DFT results

Formula, Symmetry, lab value, Theory, Result
Cu₃AsO₄, P4̄3m, -, r²SCAN, Cu 3d PDOS at E_F (states/eV/Cu atom) 0.55; As 4s PDOS at E_F (states/eV/As atom) 0.007; As 4p PDOS at E_F (states/eV/As atom) 0.007; O 2p PDOS at E_F (states/eV/O atom) 0.10
RhCa₂Sr, Cmcm, -, r²SCAN, avg. Bader vol. (Sr) 27.0 Å³; avg. Bader vol. (Ca) 24.2 Å³; avg. Bader vol. (Rh) 53.0 Å³
Ti8Co3Ag, P4/mmm, -, r²SCAN, net magnetization 0.10 T; spin polarisation at the Fermi level 5 %
Zn₄Rh₅Ni, P4/mmm, -, r²SCAN, avg. Bader charge (Ni) 0.31 e; avg. Bader charge (Rh) -0.43 e; avg. Bader charge (Zn) 0.46 e
Fe₂TaTi, P4/mmm, -, r²SCAN, Ti 3d PDOS at E_F (states/eV/Ti atom) 0.35; Ta 5d PDOS at E_F (states/eV/Ta atom) 0.48; Fe 3d PDOS at E_F (states/eV/Fe atom) 0.46
Bi₂Ag₂Ba, P4/nmm, -, r2SCAN+rVV10, avg. Bader vol. (Ba) 29.1 Å³; avg. Bader vol. (Ag) 24.0 Å³; avg. Bader vol. (Bi) 33.4 Å³
In₃RhBa₃, C2/m, -, r²SCAN, principal component of the electric field gradient at the rhodium site -6.59 ×10²¹ V/m²; EFG asymmetry parameter η at the Rh site 0.20
GaCo₂YSr₂O₇, Ima2, -, HSE06, calculated E_gap 2.91 eV
KAuBr4, P21/c, "refractive index 2.24 (at 589 nm, greatest principal value)", r2SCAN+rVV10 shifted to the HSE06 gap, refractive index along the a axis at 589 nm 2.28; refractive index n along [010] at λ = 589 nm 2.71; refractive index at 589 nm normal to the ab plane 2.81
C12H21NO4, P1, -, r2SCAN+rVV10, atomic volume 8.3 Å^3/atom
AuPd₁₅Hf₄, P4/mmm, -, r²SCAN, occupation n_5d per Hf atom 2.7; occupied Hf 5d band centre relative to E_F -3.40 eV; occupation n_4d per Pd atom 9.3; occupied Pd 4d band centre relative to E_F -3.16 eV; occupation n_5d per Au atom 9.7; occupied Au 5d band centre relative to E_F -3.89 eV
NbW4Mo5, P4/mmm, -, r²SCAN, intensity reflection coefficient at 450 nm 56 %; intensity reflection coefficient at 550 nm 54 %; intensity reflection coefficient at 633 nm 58 %; intensity reflection coefficient at 650 nm 59 %
Cu₂P₃O₉, C2/m, -, r2SCAN+U, Cu 3d PDOS at E_F (states/eV/Cu atom) 1.61; P 3p PDOS at E_F (states/eV/P atom) 0.014; O 2p PDOS at E_F (states/eV/O atom) 0.055
Y2FeSn4, Amm2, -, r²SCAN, Drude plasma frequency 2.14 eV; root mean square (RMS) electron velocity on the Fermi surface 3.18 ×10⁵ m/s; interconnect figure of merit ρλ 36.6 ×10⁻¹⁶ Ω m²; min. plasma freq. 1.32 eV; largest principal plasma frequency 3.00 eV; resistivity–mean free path product along the best axis 19.7 ×10⁻¹⁶ Ω m²
Sc6P2SeS3, C2/m, -, r²SCAN, wavelength of the reflectance dip 590 nm; R at the reflectance dip 14 %
Rb3Sb2Br9, P21/c, -, r2SCAN+rVV10, nearest-neighbour bond length d(Sb–Br) 2.65 Å; nearest-neighbour bond length d(Rb–Br) 3.40 Å